DFT results

At the DFT (r2SCAN) level, the cubic PtIr6Mg4As6(211) surface [#229] shows an E_surf of 1.01 J/m2.